orthorhombic Fe2IrPt3Ni2 in Pmmm
functional: DFT-PBEsol
ΔHf: -0.1 eV/atom

tetragonal Ca3BiVO7 in I4mm
functional: rSCAN
remark: doubtful: it includes the strain energy of another functional's geometry
ΔHf: -2.4 eV/atom

monoclinic HfNbSn2S8 in Cm
functional: PBE+D3(BJ)
ΔHf: -0.9 eV/atom

AlP5N6 in P-6m2
functional: PBE+D3(BJ)
ΔHf: 0.3 eV/atom

orthorhombic MoAg in Cmmm
functional: rSCAN
remark: doubtful: it includes the strain energy of another functional's geometry
ΔHf: 0.5 eV/atom

cubic NaSnNbBiO6 in F-43m
functional: DFT-r2SCAN
ΔHf: -1.7 eV/atom

In5P2Sb3 in I-4m2
functional: DFT (LDA)
ΔHf: -0.1 eV/atom

orthorhombic BaSrSnZrO6 in Pmmm
functional: DFT-r2SCAN
ΔHf: -3.0 eV/atom

orthorhombic Ta2O5 in Pmm2
functional: DFT-PBE
ΔHf: -2.8 eV/atom
lab value: Ta2O5 (phase not stated): formation enthalpy = -488.8 kcal/mol (298 K, combustion calorimetry)

K2AuP in Cmcm
functional: PBE+D3
ΔHf: -0.4 eV/atom

hexagonal BiSbTe4 in P-6m2
functional: PET-MAD-S 1.6 (machine-learned potential)
ΔHf: 0.1 eV/atom

rock-salt InN in Fm-3m
functional: DFT (LDA)
ΔHf: 0.0 eV/atom
lab value: InN (P63mc): formation enthalpy = -4.8 kcal/mol (298 K)

tetragonal BaSc2HfO6 in P4/mmm
functional: DFT-PBE
ΔHf: -2.8 eV/atom

BaCaTi2O6 in Cmcm
functional: DFT-PBEsol
ΔHf: -3.2 eV/atom

monoclinic GaAlN2 in Cm
functional: DFT-r2SCAN
remark: doubtful: it includes the strain energy of another functional's geometry
ΔHf: -1.1 eV/atom

orthorhombic Ca2AlSb in Amm2
functional: PET-OMAD-S (machine-learned potential)
ΔHf: -0.6 eV/atom

orthorhombic InPN2 in Pmmn
functional: PET-OMat-S (machine-learned potential)
remark: doubtful: it includes the strain energy of another functional's geometry
ΔHf: 0.3 eV/atom

orthorhombic RuV2WO10 in Pmn2_1
functional: DFT-r2SCAN
ΔHf: -1.9 eV/atom

cubic PbGeSi4N8 in F-43m
functional: revPBE
remark: doubtful: it includes the strain energy of another functional's geometry
ΔHf: -0.3 eV/atom

trigonal Al6PAs3Sb2 in P3m1
functional: MACE-MPA-0 (machine-learned potential)
ΔHf: -0.1 eV/atom

tetragonal SrPbRu2O6 in I-42m
functional: DFT (LDA)
remark: doubtful: it includes the strain energy of another functional's geometry
ΔHf: -1.8 eV/atom

β-quartz GeO2 in P6222
functional: DFT (LDA)
remark: doubtful: it includes the strain energy of another functional's geometry
ΔHf: -1.8 eV/atom
lab value: GeO2 (quartz type, P3121): formation enthalpy = -131.7 kcal/mol, or -1.904 eV/atom

hexagonal TaNb2C3 in P-6m2
functional: DFT-PBEsol
ΔHf: -0.4 eV/atom

trigonal GeTiCSn in P3m1
functional: DFT-PBE
ΔHf: 0.5 eV/atom

tetragonal Y4Ni3O10 in I4/mmm
functional: PBE+U
ΔHf: -2.6 eV/atom

trigonal CuCd2ZnO4 in P3m1
functional: DFT-PBEsol
remark: doubtful: it includes the strain energy of another functional's geometry
ΔHf: -1.0 eV/atom

AuGaO2 in P4mm
functional: vdW-DF-C09
ΔHf: -0.4 eV/atom

tetragonal EuCo4Ni5In2 in P4/mbm
functional: PBE+U
ΔHf: 0.0 eV/atom

trigonal Pb3SeTe2 in P-3m1
functional: DFT-PBE
ΔHf: -0.5 eV/atom

cubic TaHg3 in Pm-3m
functional: DFT-PBE
ΔHf: 0.4 eV/atom

Fe3Co4 in R-3m
functional: revPBE
remark: doubtful: it includes the strain energy of another functional's geometry
ΔHf: 0.3 eV/atom

Ba2BiTaO6 in C2/m
functional: DFT-PBEsol
ΔHf: -2.6 eV/atom